DFT results

formula	system	method	remark	valence band maximum of the slab's upper half relative to vacuum [eV]	LUMO energy of the top half of the slab with respect to the vacuum level [eV]
restructured bare (001) surface of monoclinic HfO2 following exchange of 2.8 oxygen atoms per nm² for 2 Cl apiece	surface unit cell of 1.05 nm²	r²SCAN+rVV10	a rebuilt layer, which a real surface needn't reach	-8.05	-3.46